r2SCAN + spin-orbit coupling run on KTaB2O6 [#31], p-type carriers finished: Seebeck coefficient at 600 K and a carrier concentration of 1e+18 cm⁻³ = 772 μV K⁻¹, Seebeck coefficient at 600 K and a carrier concentration of 1e+19 cm⁻³ = 573 μV K⁻¹, Seebeck coefficient at 600 K and a carrier concentration of 1e+20 cm⁻³ = 375 μV K⁻¹, Seebeck coefficient at 600 K and a carrier concentration of 1e+21 cm⁻³ = 176 μV K⁻¹
HSE06 + spin-orbit coupling run on CaZnO2 [#62], n-type carriers finished: Seebeck coefficient at 600 K and a carrier concentration of 1e+18 cm⁻³ = -454 μV K⁻¹, Seebeck coefficient at 600 K and a carrier concentration of 1e+19 cm⁻³ = -260 μV K⁻¹, Seebeck coefficient at 600 K and a carrier concentration of 1e+20 cm⁻³ = -98 μV K⁻¹
r2SCAN + spin-orbit coupling run on zinc oxide, n-type carriers finished: Seebeck coefficient at 600 K and a carrier concentration of 1e+18 cm⁻³ = -378 μV K⁻¹, Seebeck coefficient at 600 K and a carrier concentration of 1e+19 cm⁻³ = -191 μV K⁻¹, Seebeck coefficient at 600 K and a carrier concentration of 1e+20 cm⁻³ = -63 μV K⁻¹
r2SCAN + spin-orbit coupling run on Sr2RhTaO6 [#87], p-type carriers (remark: The undoped crystal's own electrons and holes change the coefficient by 10 μV/K or more up to 10¹⁸ per cm³ at 900 K, and the second set's often at heavier doping and lower temperature too. Those values hang on the gap, and on giving electrons and holes the same relaxation time. r2SCAN usually makes a gap too narrow. HSE06 gives these bands a gap of 2.99 eV) finished: Seebeck coefficient at 600 K and a carrier concentration of 1e+18 cm⁻³ = 812 μV K⁻¹, Seebeck coefficient at 600 K and a carrier concentration of 1e+19 cm⁻³ = 614 μV K⁻¹, Seebeck coefficient at 600 K and a carrier concentration of 1e+20 cm⁻³ = 416 μV K⁻¹, Seebeck coefficient at 600 K and a carrier concentration of 1e+21 cm⁻³ = 223 μV K⁻¹